Calculated properties

Formula & Symmetry & System & Functional & Remark & Result \\
\hline
clean Co(0001) & - & surface Co atom (bonded to H and 9 Co; level with the adsorbate-free surface's top heavy atom; one of 3 alike) beside reacted HI (split into I (on Co) and H (on Co)), coverage 1.19 per nm² & r2SCAN ΔSCF on r2SCAN+rVV10 geometries & its lab check passed, but had no case like this; its calibration, in a metal, may not carry over; other products may be lower; about the mean of a spin-split line & EB(Co 2p3/2) (EF = 0, calibrated to one experimental line) 778.35 eV \\
AlN(0001) surface with three F atoms per four surface Al atoms & - & C atom (bonded to 3 H and In; C-In 2.11 Å) of intact adsorbed InMe3, coverage 1.00 per nm² & HSE06 ΔSCF on r2SCAN+rVV10 geometries & its lab check passed, but had no case like this; the slab has an unscreened polarization field; partly dissociated, with a bond stretched by over 18%; the slab's own field lowers the top's lines by roughly 0.55 eV against the substrate's; at best metastable, as a reacted form is lower; a bond of the surface opens & BE(C 1s) relative to E_vac of the surface prior to adsorption (single-line experimental calibration) 290.74 eV \\
gaseous RuH(hfac)(CO)2⁺ & - & cation of: dicarbonyl(hexafluoroacetylacetonato)hydridoruthenium & ωB97M-V//ωB97X-D3(BJ) & - & spin degeneracy of the electronic ground state 2 \\
HF-driven scission of the Ge–O bond of Ge(GeH3)3–OGeH3, a cluster model of native germanium oxide, in aqueous solution & - & 3 further explicit waters, etchant at 1 mol/L, associative path & LC-ωPBE-D3(BJ)/SMD//B3LYP-D4 & this method missed its lab check; no saddle was found, so a constrained structure stands in for it & free energy of the Ge–F bond-forming transition state TS1 relative to the isolated reactants at 25 °C 63.4 kJ mol⁻¹; G(TS2) − G(separated reactants) for the Ge–O bond-breaking step at 25 °C 23.0 kJ mol⁻¹ \\
gaseous Y(OH)(OEt)2 & - & name: diethoxo(hydroxo)yttrium & ωB97M-V without VV10//ωB97X-D3(BJ) & not checked against measurements & mean static electronic polarisability 15.3 Å^3 \\
zinc blende AlN with Li on 12.5% of the cation sites and P on 12.5% of the cation sites & - & stress-free, one quasi-random Al36Li6P6N48 cell & PBEsol & not checked against measurements & ΔE vs. wurtzite (B4) -86.3 meV per formula unit \\
polar orthorhombic (Pca21) ZrO2 with Se on 3.12% of the anion sites & - & stress-free, Zr32O62Se2 cell, uniform polarization reversal through the tetragonal structure & r2SCAN & not checked against measurements; the tetragonal structure is no minimum here, so the path may pass by others & E_reversed − E_initial (dopants fixed in place) 0.0 meV per formula unit; switched charge density along c divided by two (Ps) 60.3 μC/cm² \\
cadmium & No. 194 & cleavage fracture on (0001) planes, cut between atomic planes 2.90 Å apart & r2SCAN & - & rigid decohesion energy at an opening of 1.05 Å 0.267 J m⁻²; rigid decohesion energy at an opening of 1.4 Å 0.356 J m⁻²; rigid decohesion energy at an opening of 1.9 Å 0.446 J m⁻²; rigid decohesion energy at an opening of 2.6 Å 0.516 J m⁻²; rigid decohesion energy at an opening of 3.6 Å 0.553 J m⁻²; rigid separation energy in the large-separation limit 0.566 J m⁻² \\
polar Pca2₁ phase of Hf0.25Zr0.75O2 with 6.25 cat.% Ca and compensating vacancies on 3.12% of O sites & - & stress-free, one quasi-random Zr23Hf7Ca2O62 cell, single domain, axis 1 the long one and 3 along the polarization as counted from fluorite & LDA & not checked against measurements & stiffness tensor element c11 367 GPa; stiffness tensor element c22 370 GPa; stiffness tensor element c33 371 GPa; stiffness tensor element c23 132 GPa; stiffness tensor element c13 132 GPa; stiffness tensor element c12 160 GPa \\
RuCp2 adsorbed on Si(100)-(2×1), with one Br on each dimer atom & - & coverage 0.85 per nm², intact & rev-vdW-DF2//r2SCAN+rVV10 & not checked against measurements & adsorption energy (negative if bound) -0.52 eV \\
ZrC & Fm-3m & Ni migration by the vacancy mechanism, on C's site, paired with a vacancy of C & HSE06 on r2SCAN geometries & not checked against measurements; a hybrid on so coarse a k-mesh is unreliable in a metal; activation energies built on it missed their lab check & activation energy for migration in three dimensions 2.63 eV \\
the reaction H2O2* → 2 OH* on Mo(110) precovered with 8.9 Cl per nm² & - & 1.12 nm² cell & rev-vdW-DF2 & this method missed its lab check on clean surfaces' barriers; the layer rearranges into a higher form than its reference, and a lower one may exist; the barrier may be too high, as the path starts above the reactants' lowest state; the saddle is mainly another motion than the bond's breaking & activation energy of the reverse reaction from the separately adsorbed products 5.51 eV \\
monoclinic hafnium oxide & - & Li-Ti pair (Li_i–Ti_Hf), charge 0, spin 1/2, about C1 symmetry, nucleus: Li with 5 O at 1.86 to 2.10 Å, 1 Ti at 2.31 Å and 1 Hf at 2.66 Å, part of the defect, 2.31 Å from the atom with the most spin & HSE06 & - & a_iso(⁷Li) 12.0 MHz; lithium-7 axial hyperfine parameter (A∥ − a_iso)/2 3.53 MHz; ⁷Li quadrupolar coupling constant CQ -0.21 MHz; ηQ 0.70; Voronoi atomic spin population ρ 0.033 electrons; integrated s spin density inside the atomic PAW sphere 0.001 electrons \\
SiH2Cl2 adsorbed on the clean m-WO3(001) surface & - & coverage 0.92 per nm², reacted: split into SiHCl2 (on O) and OH (with O from the surface, unbound), 1 Si-H bond opened & rev-vdW-DF2//r2SCAN+rVV10 & not checked against measurements; other products may be lower & adsorption energy with surface reaction, referenced to the gas-phase molecule (exothermic negative) -1.78 eV \\
wurtzite ZnO & P63mc & Ag on Zn's site next to Si on Zn's site, charge +1, C1 symmetry, local vibrational mode: the highest of 5, mainly a stretch of O-Si & r2SCAN & its lab check passed, but had no case like this & isotopic shift Δν in the harmonic approximation (³⁰Si relative to ²⁸Si at the Si atom of the defect) -12.3 cm^-1; ¹⁶O → ¹⁸O isotope shift of the harmonic frequency for an O atom 1.63 Å from the defect Si atom -26.6 cm^-1 \\
α-alumina & - & Na atom occupying an Al lattice site (Na_Al), charge 0, spin 1, about C1 symmetry, nucleus: Al with 6 O at 1.83 to 2.00 Å, 1.86 Å from the atom with the most spin, mean of 2 alike & PBEsol on HSE06 geometries & - & ²⁷Al quadrupolar coupling constant -2.16 MHz; Voronoi atomic spin population ρ -0.003 electrons \\
bare Ti(0001) & - & surface Ti atom (bonded to 9 Ti, and to N and C of the adsorbate; 0.3 Å above the adsorbate-free surface's top heavy atom) beside reacted SiMe3(NMe2) (split into C5H14NSi (on Ti) and H (on Ti)), coverage 0.84 per nm² & PBEsol ΔSCF on r2SCAN+rVV10 geometries & its lab check passed, but had no case like this; other products may be lower & EB(Ti 2p3/2) (EF = 0, calibrated to one experimental line) 453.86 eV; ΔBE(Ti 2p3/2) vs. the substrate peak 0.13 eV \\
(001)-oriented monoclinic HfO2 between (001)-oriented Ti3AlC electrodes & - & O atom (bonded to 2 Hf at 2.01 to 2.02 Å and 1 Ti at 2.13 Å; 2.9 Å from the defect's centre; 2.1 Å into the monoclinic HfO2(001) from the electrode's outer plane) at interstitial C (0.5 Å outside the electrode's outer plane) in a stack & PBEsol ΔSCF on r2SCAN geometries & atoms' shifts narrowly missed their lab check; one small model of the interface; the stack's own moments are left out; the oxide's binding energies are probably too high & O 1s core-electron binding energy (CEBE) from the Fermi level, with one-line calibration to experiment 530.90 eV \\
β-silicon nitride & - & Ir atom occupying a Si lattice site (Ir_Si), charge 0, spin 1/2, about Cs symmetry, nucleus: Ir with 5 N at 1.86 to 2.49 Å, part of the defect and with the most spin & HSE06 & transition-metal guests' couplings missed their lab check; much of the isotropic part may be the PAW potential's error; the PAW potential made test molecules' isotropic parts too large; the orbital term is left out, and may be large; the isotropic part lacks core polarization; in a test radical the isotropic part was over 25% off the all-electron value & isotropic hyperfine constant a_iso of iridium-193 -49.5 MHz \\
a-In–Ga–Zn–O with cation ratio In:Ga:Zn = 1:2:1 & - & Ga atom (neighbours O at 1.84, 1.86 and 1.87 Å; H at 1.60 Å; nearest metal Zn at 3.01 Å; 1.6 Å from the defect) at an O vacancy holding one H (charge +1; as H on metal; the missing O was bonded to 2 Ga and 1 Zn; nearest metals Ga at 1.7 Å, Zn at 2.2 Å, Ga at 2.9 Å, Ga at 3.0 Å and Zn at 3.3 Å) & LAK ΔSCF on r2SCAN geometries & not checked against measurements; a learned potential made the glass; includes a lasting rearrangement of the glass; without the cell's charged background, about 0.2 eV higher per unit of positive charge & ΔBE(Ga 2p) relative to the Ga mean in the defect-free film 0.02 eV \\
one Re atom on suspended single-layer 1H-WS2 with one O substituting for S on the upper side & - & - & rev-vdW-DF2 on r2SCAN+rVV10 geometries & not checked against measurements; assumes that the spin changes freely; a lower state that displaces an atom of the sheet isn't counted & energy barrier for passing through the monolayer from its lowest-energy site 3.59 eV \\
amorphous indium gallium oxide with an atomic In:Ga ratio of 1:1 & - & O atom (neighbours In at 2.04 Å (which has 3 O), In at 2.07 Å (5 O), In at 2.10 Å (6 O); 2.98 Å from the defect) at an O vacancy with one H 3.2 Å away (charge 0; as H on metal; the missing O was bonded to 1 In and 2 Ga; the metals nearest to the vacant site are In at 1.6 Å, Ga at 2.0 Å, Ga at 2.7 Å, Ga at 3.5 Å and In at 3.7 Å) & HSE06 on r2SCAN geometries & not checked against measurements; a learned potential made the glass; this form is never the stable one in HSE06 & Fermi contact coupling A_iso of ¹⁷O -39.7 MHz; principal ¹⁷O HFCC (smallest in magnitude) -27.1 MHz; ¹⁷O hyperfine coupling Ayy (intermediate-magnitude principal value) -27.4 MHz; ¹⁷O hyperfine principal value (largest in magnitude) -64.5 MHz \\
clean Rh(111) & - & ordered monolayer of the thiol C2H6S (R-SH → RS* + ½ H2, R = ethyl), 5.36 molecules per nm², 1 per cell & optB88-vdW on rev-vdW-DF2 geometries & not checked against measurements & ΔE_rxn per molecule (vs uncoated surface + gas, negative if favourable) -1.94 eV \\
aqueous cleavage of the Ti-N bond of Ti(OOH)(OH)2-NHTi(OH)3 (a cluster model of titanium nitride in peroxide) by HCl & - & 3 further explicit waters, etchant at 1 mol/L, its parts already together, a path on which the metal first binds the new group & LC-ωPBE-D3(BJ)/SMD//B3LYP-D4 & this method missed its lab check; rough, as its top isn't a saddle; the metal has fewer neighbors than in many solids, so may react far more easily than its film; the metal may hold too few waters; ωB97M-V's barriers on metals are below measured ones; forms with a further bridge, which can be much lower, were left out & Gibbs free energy of activation ΔG‡ at 25 °C for the greatest climb from the reactants or any previously reached minimum 61.2 kJ mol⁻¹; log10(k_Eyring/s⁻¹) per bond at 25 °C with 1 mol/L pre-associated etchant 2.1 \\
monoclinic zirconia & No. 14 & As atom occupying an O lattice site (As_O), on the O site with 3 Zr neighbours at a mean 2.09 Å, net spin 1 μB at charge +2 and 0 μB at charge +1 & r2SCAN + one-dimensional multiphonon theory with HSE06 coupling & it has rearranged away from the named sites; one charge is never the lowest (negative U); other routes probably dominate; depends on where the coupling is taken; such values missed their lab check badly, and real capture can be far faster & electron capture cross section by direct multiphonon emission at room temperature for the defect in charge state +2 1.1e-19 cm² \\
clean β-Ga2O3(010) & - & ordered monolayer of the amine C12H27N (R-NH2 → RNH2*, R = dodecyl), 4.37 molecules per nm², 3 per cell & rev-vdW-DF2 & not checked against measurements; the uncoated surface has a lower, rebuilt form; includes a rearrangement of the surface & ΔE_rxn per molecule (vs uncoated surface + gas, negative if favourable) -2.48 eV; area-normalized reaction energy with respect to the uncoated substrate and the vapor (negative values favorable) -10.8 eV/nm² \\
Si0.5Ge0.5(100), with OH on each dimer's Si and H on its Ge, on alternate sides of the row & - & band of the antisymmetric C-H stretch of CH3 bonded to N (the higher in wavenumber of 2 such; 3 modes per cell) at the reacting site after the step O-H* + Hf(NMe2)4 → O-Hf(NMe2)3* + HNMe2, 1.2 nm² cell & r2SCAN+rVV10 & one random arrangement of the alloy; the product may have lower forms & d_avg of the bonds involved in the stretching mode 1.093 Å; axial component of the bond's Cartesian interatomic force constant 29.6 eV/Å² \\
W(110), with half a layer of O in threefold hollows (2×1) & - & recoil ejection of O from the surface, kick 50° from the outward normal at a random open azimuth to the O atom, which has 3 O-W bonds to the surface and is outermost, 1.13 nm² cell at 0 K & r2SCAN molecular dynamics & this method missed its lab check on differences between elements' cohesive energies & recoil ejection threshold 8.74 eV; threshold recoil energy normalized to the frozen-atom removal energy 1.18 \\
the gas-phase oxygen transfer PtCl2(CO)2 + N2O → PtOCl2(CO)2 + N2 & - & - & PBE0-D3(BJ) on a saddle from the learned potential OrbMol-v2 & not checked against measurements; DFT didn't confirm this saddle; strong spin-orbit coupling is left out; a far lower saddle may exist & saddle-point electronic energy on the singlet PES relative to the reactant asymptote 277.7 kJ mol⁻¹ \\
Ru(acac)2(CO)2 adsorbed on Ru(0001) precovered with 23.9 B per nm² & - & 1.59 nm² cell, acac: acetylacetonate & RPBE//rev-vdW-DF2 & the same calculation in rev-vdW-DF2 missed its lab check on clean surfaces; the surface itself rearranges; the search may have missed a lower arrangement of the layer & adsorption energy E_ads (negative = bound) 0.12 eV; ΔE_ads relative to the clean surface (positive = weaker adsorption) -0.40 eV \\
Al(C2H5)3* dissociation to Al(C2H5)2* and C2H5* on the Al-terminated Al3Ti(110) surface at a precoverage of 17.9 Ti nm⁻² & - & 1.4 nm² cell & r2SCAN+rVV10//rev-vdW-DF2 & the same calculation in rev-vdW-DF2 missed its lab check on clean surfaces' barriers; the program warned about an electronic state; no saddle, and the path may rise further & maximum energy along the proposed reaction path, relative to the gas-phase reactant -4.05 eV \\
GaAlSb2 & No. 115 & Sr atom occupying an Al lattice site (Sr_Al), an ordered alloy & r2SCAN+rVV10 & - & Bader charge on Sr for defect charge state q = 0 1.39 e; Bader charge on Sr for defect charge state q = -1 1.39 e \\